| Compound | Space group | Case | experiment | Theory | Remark | Result |
|---|---|---|---|---|---|---|
| In3Al2P5 | I-4m2 | (100) surface, 8.1 Å film | - | GGA-PBE | - | ionization potential 5.36 eV |
| monoclinic Hf$_2$ZrS$_2$Se$_4$ | Cm, no. 8 | two-dimensional structure, 2 monolayers | - | HSE06@PBE | - | ionization potential 6.05 eV |
| defect chalcopyrite CdAl2Te4 | I-4 | Hg substituting for Cd, 1 in 5 | - | LDA | - | lattice constant a 6.066 Å; lattice constant c 11.73 Å; mean distance from the doped site to its 4 nearest neighbours 2.799 Å; change in volume per atom -0.024 % |
| Pb2Sn2TeSe3 | I4/mmm | - | - | rev-vdW-DF2 | doubtful: it includes the strain energy of another functional's geometry | energy of mixing from PbSnTe2 and PbSnSe2 in the P4/mmm structure 27.47 meV/atom |
| PdPt5Ge3 | Amm2 | - | - | GGA-PBE | - | computed band gap 0.00 eV |
| Sn2SiGeO8 | Imm2 | - | - | GGA-PBEsol | - | mean electronic relative permittivity 4.301; long-wavelength refractive index (mean over directions) 2.074 |
| orthorhombic ZrSiC$_2$(010) surface | Pmc2$_1$, no. 26 | slab thickness = 12.5 Å | - | GGA-PBE | - | surface energy 1.84 J/m2 |
| Zr3WO8 | P1 | - | - | vdW-DF-cx | - | computed band gap 0.00 eV |
| hexagonal BN | P$\bar{6}$m2, no. 187 | two-dimensional structure, 4 monolayers | - | rev-vdW-DF2 | without LO-TO splitting | highest zone-center phonon 1345 cm-1 |
| Zr2SiGe | P21/m | - | - | GGA-PBEsol | - | density of states within about 0.4 eV of the Fermi level 0.329 states/eV per atom |
| rock-salt PbSe | Fm-3m | - | formation enthalpy = -24.6 kcal/mol, or -0.533 eV/atom (298 K) | GGA-PBE | - | formation energy -0.56 eV/atom |
| BiSb$_3$Se$_2$Te$_4$ | - | two-dimensional structure | - | GGA-PBE | - | electron affinity 4.46 eV |